Simulation summary

- TlInGeCl3I3 (space group R3m): revPBE (remark: doubtful: it includes the strain energy of another functional's geometry) energy of mixing from Tl2GeCl3I3 and In2GeCl3I3 in the R3m structure -0.210 meV/atom